* Na4LiPa3S8 in R-3m: r2SCAN meta-GGA magnetisation 0.13 T, spin polarisation at Fermi level 100 %